Computed values

When Ni3Zn2Si in Cmmm, no. 65 is calculated with r2SCAN, the Re(ε) at 633 nm is -4.2 and the Im(ε) at 633 nm is 10.
We ran r2SCAN on Pd6Cu5Te in Immm, no. 71 and found that its Re(ε) at 633 nm is -7.8 and its Im(ε) at 633 nm is 19.
When TaNbMn in I4mm, no. 107 is calculated with r2SCAN, the Re(ε) at 633 nm is 8.8 and the Im(ε) at 633 nm is 39.
When Ba2Zn3Si in Fmmm, no. 69 is calculated with r2SCAN, the Re(ε) at 633 nm is -4.9 and the Im(ε) at 633 nm is 12.
We ran r2SCAN+rVV10 on SnSbTe3 in P21/m, no. 11 and found that its Re(ε) at 633 nm is 16 and its Im(ε) at 633 nm is 27.
When Y6MgAl5 in Cmmm, no. 65 is calculated with r2SCAN, the Re(ε) at 633 nm is -2.3 and the Im(ε) at 633 nm is 30.
When Ca3Au4P2 in C2/m, no. 12 is calculated with r2SCAN, the Re(ε) at 633 nm is 13 and the Im(ε) at 633 nm is 18.
When Ca2YZn3 in P4/mmm, no. 123 is calculated with r2SCAN, the Re(ε) at 633 nm is -2.8 and the Im(ε) at 633 nm is 12.
When NbPdP in Pnma, no. 62 is calculated with r2SCAN, the Re(ε) at 633 nm is 4.9 and the Im(ε) at 633 nm is 20.
We ran r2SCAN+rVV10 on Ag4Sn3Te8 in R-3m, no. 166 and found that its Re(ε) at 633 nm is 9.5 and its Im(ε) at 633 nm is 6.7.
We ran r2SCAN on Sc2PdAl3 in P63/mmc, no. 194 and found that its Re(ε) at 633 nm is -2.4 and its Im(ε) at 633 nm is 19.
We ran r2SCAN+rVV10 on BiRh2Te3 in P-3m1, no. 164 and found that its Re(ε) at 633 nm is -0.44 and its Im(ε) at 633 nm is 20.
We ran r2SCAN on Ba3Al2SnSi in Imm2, no. 44 and found that its Re(ε) at 633 nm is 7.7 and its Im(ε) at 633 nm is 13.
We ran r2SCAN on CsV2TeO8 in P-3 and found that its Re(ε) at 633 nm is 1.1 and its Im(ε) at 633 nm is 0.11.
We ran r2SCAN on Hf4InN in P2/m and found that its Re(ε) at 633 nm is 1.4 and its Im(ε) at 633 nm is 20.
We ran r2SCAN on Sc2AgIn in P4/mmm, no. 123 and found that its Re(ε) at 633 nm is 0.51 and its Im(ε) at 633 nm is 14.